Computed values

## AgCu8 (I4/mmm)
EAM (force field) results
remark: without LO-TO splitting
highest Γ-point phonon frequency: 262 cm-1

## Fe2NiSn (P4/mmm), at the lattice parameters of Ir2NiSn
r2SCAN meta-GGA results
remark: without LO-TO splitting
highest Γ-point phonon frequency: 248 cm-1

## GePbSi3 (Imm2)
PET-OMat-S (machine-learned potential) results
remark: without LO-TO splitting
highest Γ-point phonon frequency: 441 cm-1

## WTa5Ti2 (P-4m2)
DFT (PBEsol) results
remark: without LO-TO splitting
highest Γ-point phonon frequency: 252 cm-1